Simulation summary

[r²SCAN+rVV10] ScAl3Te6 [P-31c, no. 163]: magnetic moment = 0.0 μ_B/atom
[r2SCAN] NiZn3 [P63/mmc], (10-10) surface, no spin: workfunction = 4.4 eV
[HSE06] CuTiS2 [R3m, no. 160]: computed smallest valence-to-conduction band separation at the same k-point = 0.79 eV
[r²SCAN+rVV10] gamma-AlO(OH) [Cmc2_1, no. 36]: computed electronic band gap = 6.2 eV
[r2SCAN] MgTiTeO6 [P-31c, no. 163]: magnetic moment = 0.0 μ_B/atom
[r2SCAN] Lu3Cu3AlSi2 [Cmc2_1, no. 36]: shear modulus G = 65 GPa, elastic modulus (E) = 161 GPa
[PBEsol] V2AsSe [P21/m]: mass per unit volume = 7.10 g/cm3, energy relative to competing phases = 56 meV per atom, density of states at the Fermi energy = 0.63 per eV per atom
[PBE0] corundum-type Mg4Ta2O9 [P-3c1]: bandgap calculated with the PBE0 hybrid functional = 6.74 eV
[r2SCAN] Ta3W5Mo4 [C2/m], (221) surface: surface formation energy = 3.2 J/m^2
[r2SCAN] TaVO5 [Pnma, no. 62]: formation energy from the elements = -2.8 eV/atom
[r2SCAN] Sr6Ta5O18 [R-3]: formation energy from the elements = -3.3 eV/atom
[r2SCAN] HfNiH3 [Pnma, no. 62]: mass per unit volume = 10.44 g/cm3, energy relative to competing phases = 75 meV per atom, E_coh = 3.96 eV/atom, density of states at the Fermi energy = 0.29 per eV per atom
[r²SCAN+rVV10] Ga2Sb4O9 [P-42_1c, no. 114]: volume = 13 Å³/atom
[r2SCAN] NaBa2Sr2SiS4 [P-4, no. 81], neutral sulfur monovacancy: total magnetic moment change ΔM upon vacancy formation = 0.00 μ_B
[r2SCAN] Ca3TeO6 [P21/c], (10-1) surface: surface formation energy = 1.4 J/m^2
[r²SCAN+U] Mo2O3 [R-3c]: volume = 12 Å³/atom